| Compound | System | Theory | Remark | Result |
|---|---|---|---|---|
| low-quartz SiO2 (0001) surface covered with geminal silanols at 9.7 OH groups per nm² | etch step (*O)SiCl3 + HCl(g) + H2O(g) → *OH + H2O(g) + SiCl4(g) (HCl breaking the last Si-O back bond, with H2O as the proton's relay; once the site has reacted with 1 HCl), computational cell spanning 1.44 nm² in the surface plane | HSE06-D3(BJ)//r²SCAN+rVV10 | r2SCAN+rVV10 missed its lab check on barriers | transition-state energy (relative to the separated reactants) 0.38 eV; reverse barrier (from an intermediate) 1.77 eV; overall barrier (largest rise from any state to a later one, desorption included) 1.46 eV |
| bare Ru(0001) | reaction HfI4 → HfI3* + I* at a full inhibitor layer of trimethoxy(propyl)silane (bound by Si(nPr)(OMe)3 → SiC6H15O3* + ½ H2; 1.9 per nm²), less one molecule per cell,, 1.57 nm² cell | r²SCAN+rVV10 | not checked against measurements; an unconfirmed saddle | transition-state energy (relative to the separated reactants) -5.07 eV; activation barrier (from the adsorbed state) 0.11 eV; shift of the transition-state energy by the inhibitor (inhibited less uninhibited surface, each at its best site) 0.51 eV |